Compound; Symmetry; System; Method; Specific surface energy [J/m2]
CuPt-ordered GaAlAs2; R3m; (11-20) surface, 6.0 Å film; r²SCAN; 0.84
MgCa; Cmmm; (100) surface plane, 7.8 Å film; MACE-MPA-0 (machine-learned potential); 0.57
BaNi2As2; C2/m; (001) surface, 11.8 Å film; GGA-PBE; 0.60
HfO2; P42/nmc; (100) surface, 3.6 Å film; GGA-PBE; 1.02